The reaction O-H* + SiH3Me → O-SiH2Me* + H2 (SiH3Me = methylsilane) on model SiOCH: methylated a-SiO$_2$, 2.8 Si-CH$_3$ nm⁻², 1.4 OH nm⁻² (1.45 nm² cell) was studied in HSE06-D3(BJ)//r2SCAN+rVV10 (remark: r2SCAN+rVV10 missed its lab check on barriers; one patch of a glass that a learned potential made; the slab may have a lower form), where its activation energy from the adsorbed state equals 1.69 eV and its transition-state energy relative to the separated reactants equals 1.17 eV.
Within transition-state theory on RPBE//r2SCAN+rVV10, the etch step HF(g) → F (on 1 Pt) + H (on 1 O) (HF splitting its H-F bond, starting over Pt and O) on Pt(111), with a quarter layer of O in fcc hollows (2×2) (1.07 nm² cell) (remark: not checked against measurements; its electronic state is in doubt) is found to have a lg(r/s⁻¹) per free surface site at 25 °C, starting from the gas at a pressure of 1 Torr of -4.3, a lg(r/s⁻¹) per free surface site at 250 °C, starting from the gas at a pressure of 1 Torr of -1.2 and a lg(r/s⁻¹) per free surface site at 600 °C, starting from the gas at a pressure of 1 Torr of 0.5.
interstitial F at the coincidence interface of tetragonal MoSi2(110) with β-Si3N4(0001) (one solute atom per 0.53 nm², matched at 3:1 surface cells, rotated by 29.9°, Si3N4 strained by 3.1% and 2.8%) was studied in PBEsol (remark: not checked against measurements; an idealized interface, with no sites tried inside the Si3N4), where its E$_{seg}$ at the most stable site, relative to a bulk MoSi$_2$ interstitial site (negative = bound) equals -4.87 eV.
Within B3LYP-D4/C-PCM, the third transition state in the aqueous cleavage of the Al-O bond of [Al(OH)3-OSi(OH)3]⁻ (a cluster model of a silicate of Al) by HF with H3O⁺ (3 further explicit waters, etchant at 1 mol/L, its parts already together, a path on which the metal first binds the new group; at this point: Al-O breaks) is found to have a distance between the central Al and the leaving O of 2.442 Å and a modulus of the imaginary frequency ω$_i$ of 63 1/cm.